| Formula | System | Functional | Remark | Result |
|---|---|---|---|---|
| Ru(0001) (clean surface) | reaction [C5H7O2]* + Ru(chd)(CO)3 → [C5H7O2]Ru(chd)(CO)2* + CO (Ru(chd)(CO)3 = tricarbonyl(1,3-cyclohexadiene)ruthenium) at a full inhibitor layer of acetylacetone (enol) (bound by Hacac → C5H7O2* + ½ H2; 2.5 per nm²), less one molecule per cell,, 1.57 nm² surface unit cell, gas-phase pressure of 10 Pa | transition-state theory on optB88-vdW//r2SCAN+rVV10 | not checked against measurements; an unconfirmed saddle; the product can fall back, so it assumes a further step that takes 1 s; with estimated vibrations | log10 of the net rate per site in s⁻¹, ignoring competing reactions (150 °C) -15.5; log10 of the net rate per site in s⁻¹, ignoring competing reactions (250 °C) -12.1; log10 of the net rate per site in s⁻¹, ignoring competing reactions (350 °C) -7.6 |
| hydroxylated monoclinic ZrO2(-111) facet bearing 4.5 bridging OH groups per square nanometer | reaction O-H* + HfCl4 → O-HfCl3* + HCl, 1.33 nm² surface unit cell, gas-phase pressure of 10 Pa | transition-state theory on optB88-vdW//r2SCAN+rVV10 | r2SCAN+rVV10 missed its lab check on sticking probabilities; a higher saddle may lie on the way; an unconfirmed saddle; includes a rearrangement of the surface; the saddle covers only part of the step; the saddle may be that of another motion; with estimated vibrations | log10 of the net rate per site in s⁻¹, ignoring competing reactions (150 °C) -0.1; log10 of the net rate per site in s⁻¹, ignoring competing reactions (250 °C) 2.8; log10 of the net rate per site in s⁻¹, ignoring competing reactions (350 °C) 4.0; log10 of the net rate per site in s⁻¹, ignoring competing reactions (450 °C) 4.0 |
| Mo(110) (clean surface) | reaction [C6H5N]H* + MoO2Br2 → [C6H5N]MoO2Br* + HBr at a full inhibitor layer of aniline (bound by aniline → C6H6N* + ½ H2; 2.6 per nm²), 1.54 nm² surface unit cell, gas-phase pressure of 10 Pa | transition-state theory on r2SCAN+rVV10 | not checked against measurements; with estimated vibrations | log10 of the net rate per site in s⁻¹, ignoring competing reactions (250 °C) -6.7; log10 of the net rate per site in s⁻¹, ignoring competing reactions (400 °C) -5.5; log10 of the net rate per site in s⁻¹, ignoring competing reactions (550 °C) -4.7 |
| W(110) (clean surface) | reaction Si2Cl6 → Si2Cl6* (between the inhibitors) at a full inhibitor layer of (dimethylamino)trimethylsilane (bound by SiMe3(NMe2) → SiC5H14N* + ½ H2; 2.0 per nm²), 1.48 nm² surface unit cell, gas-phase pressure of 10 Pa | transition-state theory on rev-vdW-DF2//r2SCAN+rVV10 | not checked against measurements; from a constrained structure, not a true saddle; other bonds change too; the inhibitors move aside, over an unknown barrier; the top may be a constrained point on the way into the layer; with estimated vibrations | log10 of the net rate per site in s⁻¹, ignoring competing reactions (250 °C) -10.4; log10 of the net rate per site in s⁻¹, ignoring competing reactions (400 °C) -8.3; log10 of the net rate per site in s⁻¹, ignoring competing reactions (550 °C) -6.9 |
| amorphous Si3N4 film surface with NH2 and NH site densities of 4.3 and 4.3 nm⁻², respectively | reaction N-H* + HfI4 → N-HfI3* + HI at a full inhibitor layer of acetic acid (bound by AcOH + NH2* → C2H3O2* + NH3; 4.3 per nm²), less one molecule per cell,, 1.16 nm² surface unit cell, gas-phase pressure of 10 Pa | transition-state theory on r2SCAN+rVV10 | not checked against measurements; its edge-sharing tetrahedra may be unusually reactive; one patch of a glass that a learned potential made; the slab has a lower form; with estimated vibrations | log10 of the net rate per site in s⁻¹, ignoring competing reactions (150 °C) -7.0; log10 of the net rate per site in s⁻¹, ignoring competing reactions (250 °C) -3.2; log10 of the net rate per site in s⁻¹, ignoring competing reactions (350 °C) -0.7 |
| amorphous HfO2 with 6.7 OH per nm² | reaction O-H* + MoO2Cl2 → O-MoO2Cl* + HCl at a full inhibitor layer of trimethoxy(propyl)silane (bound by Si(nPr)(OMe)3 + H* → SiC5H13O2* + CH4O; 2.5 per nm²), less one molecule per cell,, 1.19 nm² cell, gas at 10 Pa | transition-state theory on ωB97M-V//r2SCAN+rVV10 | not checked against measurements; an unconfirmed saddle; one patch of a glass that a learned potential made; the separated products may be too high; with estimated vibrations | log10 of the net rate per site in s⁻¹, ignoring competing reactions (250 °C) 3.5; log10 of the net rate per site in s⁻¹, ignoring competing reactions (400 °C) 3.8; log10 of the net rate per site in s⁻¹, ignoring competing reactions (550 °C) 3.3 |
| Cu2O(100) with bridging OH at an areal density of 5.6/nm², standing in for copper's native oxide | reaction O-H* + Ru(dmpd)2 → O-Ru(dmpd)* + Hdmpd (Ru(dmpd)2 = bis(2,4-dimethylpentadienyl)ruthenium), 1.43 nm² surface unit cell, gas-phase pressure of 10 Pa | transition-state theory on HSE06-D3(BJ)//r2SCAN+rVV10 | r2SCAN+rVV10 missed its lab check on sticking probabilities; the saddle may be that of another motion | log10 of the net rate per site in s⁻¹, ignoring competing reactions (150 °C) -3.2; log10 of the net rate per site in s⁻¹, ignoring competing reactions (250 °C) -2.7; log10 of the net rate per site in s⁻¹, ignoring competing reactions (350 °C) -2.4; log10 of the net rate per site in s⁻¹, ignoring competing reactions (450 °C) -2.1 |
| a-Al2O3 with an OH site density of 7.2 sites/nm² | reaction Hf(NEtMe)4 → HfC12H32N4(H)* (in which the surface's O-H bond parts, with what it took from the surface in brackets; Hf(NEtMe)4 = tetrakis(ethylmethylamido)hafnium), 2.22 nm² surface unit cell, gas-phase pressure of 10 Pa | transition-state theory on optB88-vdW//r2SCAN+rVV10 | r2SCAN+rVV10 missed its lab check on sticking probabilities; includes a surface proton's move; no saddle was found; one patch of a glass that a learned potential made; the product can fall back, so it assumes a further step that takes 1 s; the slab has a lower form | log10 of the net rate per site in s⁻¹, ignoring competing reactions (150 °C) 4.1; log10 of the net rate per site in s⁻¹, ignoring competing reactions (250 °C) 4.0; log10 of the net rate per site in s⁻¹, ignoring competing reactions (350 °C) 2.0; log10 of the net rate per site in s⁻¹, ignoring competing reactions (450 °C) -0.7 |
| a-SiO2 with an OH site density of 4.1 sites/nm² | reaction O-[C3H9Si]* + Hf(MeCp)2Me(OMe) → O-Hf(MeCp)2(OMe)* + [C3H9Si]Me (Hf(MeCp)2Me(OMe) = methoxo(methyl)bis(methylcyclopentadienyl)hafnium) at a full inhibitor layer of (dimethylamino)trimethylsilane (bound by SiMe3(NMe2) + H* → SiC3H9* + C2H7N; 2.8 per nm²), 1.45 nm² surface unit cell, gas-phase pressure of 10 Pa | transition-state theory on r2SCAN+rVV10 | not checked against measurements; from a constrained structure, not a true saddle; one patch of a glass that a learned potential made; the final products' energy is unknown; the slab has a lower form; with estimated vibrations | log10 of the net rate per site in s⁻¹, ignoring competing reactions (150 °C) -40.8; log10 of the net rate per site in s⁻¹, ignoring competing reactions (250 °C) -33.7; log10 of the net rate per site in s⁻¹, ignoring competing reactions (350 °C) -28.9 |
| OH-functionalized 4H-SiC(0001) with one group on each top-layer Si atom | reaction OH* + aniline → NHPh* + H2O, 0.98 nm² surface unit cell, gas-phase pressure of 10 Pa | transition-state theory on optB88-vdW//r2SCAN+rVV10 | r2SCAN+rVV10 missed its lab check on sticking probabilities; a higher saddle may lie on the way; an unconfirmed saddle; on the hexagonally stacked one of this polytype's two terraces; with estimated vibrations | log10 of the net rate per site in s⁻¹, ignoring competing reactions (150 °C) -33.1; log10 of the net rate per site in s⁻¹, ignoring competing reactions (250 °C) -26.8; log10 of the net rate per site in s⁻¹, ignoring competing reactions (350 °C) -22.5; log10 of the net rate per site in s⁻¹, ignoring competing reactions (450 °C) -19.4 |
| clean (001) surface of C54-type TiSi2 | reaction aniline → NHPh* + H* (by N-H scission, with further changes of bonds), 1.57 nm² surface unit cell, gas-phase pressure of 10 Pa | transition-state theory on r2SCAN+rVV10 | this method missed its lab check on sticking probabilities; assumes that the H is carried off; includes a rearrangement of the surface; other bonds change too; the slab has a lower form | log10 of the net rate per site in s⁻¹, ignoring competing reactions (150 °C) 2.4; log10 of the net rate per site in s⁻¹, ignoring competing reactions (250 °C) 4.0; log10 of the net rate per site in s⁻¹, ignoring competing reactions (350 °C) 4.3; log10 of the net rate per site in s⁻¹, ignoring competing reactions (450 °C) 4.1 |
| hydroxylated hexagonal La2O3(0001), with 10.0 OH per nm² | reaction HfCl4 → HfCl3* + Cl*, 1.20 nm² cell, gas at 10 Pa | transition-state theory on optB88-vdW//r2SCAN+rVV10 | r2SCAN+rVV10 missed its lab check on sticking probabilities; includes a rearrangement of the surface; other bonds change too; the product can fall back, so it assumes a further step that takes 1 s; the slab has a lower form; the surface has many forms, and lower ones may exist | log10 of the net rate per site in s⁻¹, ignoring competing reactions (150 °C) 3.3; log10 of the net rate per site in s⁻¹, ignoring competing reactions (250 °C) 2.9; log10 of the net rate per site in s⁻¹, ignoring competing reactions (350 °C) 2.6; log10 of the net rate per site in s⁻¹, ignoring competing reactions (450 °C) 2.4 |
| a-TiO2 with an OH site density of 4.1 sites/nm² | reaction O-[C4H12NSi]* + Hf(NMe2)4 → O-Hf(NMe2)3* + [C4H12NSi]NMe2* (Hf(NMe2)4 = tetrakis(dimethylamido)hafnium) at a full inhibitor layer of bis(dimethylamino)dimethylsilane (bound by SiMe2(NMe2)2 + H* → SiC4H12N* + C2H7N; 2.0 per nm²), less one molecule per cell,, 1.46 nm² surface unit cell, gas-phase pressure of 10 Pa | transition-state theory on optB88-vdW//r2SCAN+rVV10 | not checked against measurements; from a constrained structure, not a true saddle; one patch of a glass that a learned potential made; the product can fall back, so it assumes a further step that takes 1 s; the true top may be higher; with estimated vibrations | log10 of the net rate per site in s⁻¹, ignoring competing reactions (150 °C) -8.2; log10 of the net rate per site in s⁻¹, ignoring competing reactions (250 °C) -5.5; log10 of the net rate per site in s⁻¹, ignoring competing reactions (350 °C) -7.1 |
| bare (100) face of TiN | reaction [C2H3O2]* + Mo(NtBu)2(NMe2)2 → NMe2* + [C2H3O2]Mo(NtBu)2(NMe2)* (Mo(NtBu)2(NMe2)2 = bis(tert-butylimido)bis(dimethylamido)molybdenum) at a full inhibitor layer of acetic acid (bound by AcOH → C2H3O2* + ½ H2; 5.6 per nm²), less one molecule per cell,, 1.78 nm² surface unit cell, gas-phase pressure of 10 Pa | transition-state theory on r2SCAN+rVV10 | not checked against measurements; other bonds change too; the product can fall back, so it assumes a further step that takes 1 s; with estimated vibrations | log10 of the net rate per site in s⁻¹, ignoring competing reactions (150 °C) -19.6; log10 of the net rate per site in s⁻¹, ignoring competing reactions (250 °C) -18.1; log10 of the net rate per site in s⁻¹, ignoring competing reactions (350 °C) -18.2 |
| bare Cu(111) | reaction Hf(MeCp)2Me(OMe) → Hf(MeCp)2(OMe)* + Me* (Hf(MeCp)2Me(OMe) = methoxo(methyl)bis(methylcyclopentadienyl)hafnium) at a full inhibitor layer of pyridine (bound by pyridine → C5H4N* + ½ H2; 4.7 per nm²), less one molecule per cell,, 1.48 nm² cell, gas at 10 Pa | transition-state theory on rev-vdW-DF2//r2SCAN+rVV10 | not checked against measurements; a product has no bond to the surface, and might desorb; no saddle was found; the product can fall back, so it assumes a further step that takes 1 s; the products lie above the transition state; with estimated vibrations | log10 of the net rate per site in s⁻¹, ignoring competing reactions (150 °C) -22.3; log10 of the net rate per site in s⁻¹, ignoring competing reactions (250 °C) -20.9; log10 of the net rate per site in s⁻¹, ignoring competing reactions (350 °C) -20.0 |
| bare Co(0001) | reaction Hf(NMe2)4 → C8H23HfN4* + H* (by C-H scission; Hf(NMe2)4 = tetrakis(dimethylamido)hafnium) at a full inhibitor layer of acetylacetone (enol) (bound by Hacac → C5H7O2* + ½ H2; 2.7 per nm²), less one molecule per cell,, 1.47 nm² cell, gas at 10 Pa | transition-state theory on optB88-vdW//r2SCAN+rVV10 | not checked against measurements; assumes that the H is carried off; with estimated vibrations | log10 of the net rate per site in s⁻¹, ignoring competing reactions (150 °C) -0.7; log10 of the net rate per site in s⁻¹, ignoring competing reactions (250 °C) -1.6; log10 of the net rate per site in s⁻¹, ignoring competing reactions (350 °C) -2.2 |
| H/Si0.5Ge0.5(100)-(2×1) (two H per dimer, one on each atom) | reaction SiH3Me → SiH2Me* + H* (opening one of the surface's Si-Ge bonds; SiH3Me = methylsilane), 1.22 nm² surface unit cell, gas-phase pressure of 10 Pa | transition-state theory on rev-vdW-DF2//r2SCAN+rVV10 | this method missed its lab check on sticking probabilities; one random arrangement of the alloy; with estimated vibrations | log10 of the net rate per site in s⁻¹, ignoring competing reactions (150 °C) -17.1; log10 of the net rate per site in s⁻¹, ignoring competing reactions (250 °C) -13.4; log10 of the net rate per site in s⁻¹, ignoring competing reactions (350 °C) -10.9; log10 of the net rate per site in s⁻¹, ignoring competing reactions (450 °C) -9.5 |
| native oxide of molybdenum, modeled as amorphous MoO3 with 4.1 OH per nm² | reaction O-H* + Ru(dmbd)(CO)3 → O-Ru(CO)3(dmbd·H)* (Ru(dmbd)(CO)3 = tricarbonyl(2,3-dimethylbutadiene)ruthenium), 1.46 nm² surface unit cell, gas-phase pressure of 10 Pa | transition-state theory on optB88-vdW//r2SCAN+rVV10 | r2SCAN+rVV10 missed its lab check on sticking probabilities; a lower path may exist; a structure isn't fully relaxed; an electron probably moves on adsorption; one patch of a glass that a learned potential made; the path was followed in a higher electronic state; the product can fall back, so it assumes a further step that takes 1 s | log10 of the net rate per site in s⁻¹, ignoring competing reactions (150 °C) -1.1; log10 of the net rate per site in s⁻¹, ignoring competing reactions (250 °C) -3.7; log10 of the net rate per site in s⁻¹, ignoring competing reactions (350 °C) -5.4; log10 of the net rate per site in s⁻¹, ignoring competing reactions (450 °C) -6.7 |
| native-oxide model for ruthenium consisting of a disordered RuO2 layer on Ru(0001) with 3.8 OH per square nanometre | reaction O-H* + Hf(NMe2)4 → O-Hf(NMe2)3* + HNMe2 (Hf(NMe2)4 = tetrakis(dimethylamido)hafnium) at a full inhibitor layer of (dimethylamino)trimethylsilane (bound by SiMe3(NMe2) + H* → SiC3H9* + C2H7N; 2.5 per nm²), less one molecule per cell,, 1.57 nm² surface unit cell, gas-phase pressure of 10 Pa | transition-state theory on rev-vdW-DF2//r2SCAN+rVV10 | not checked against measurements; from a constrained structure, not a true saddle; its electronic state is in doubt; one patch of a glass that a learned potential made; the top may be a constrained point on the way into the layer; with estimated vibrations | log10 of the net rate per site in s⁻¹, ignoring competing reactions (150 °C) -1.2; log10 of the net rate per site in s⁻¹, ignoring competing reactions (250 °C) -1.6; log10 of the net rate per site in s⁻¹, ignoring competing reactions (350 °C) -1.9 |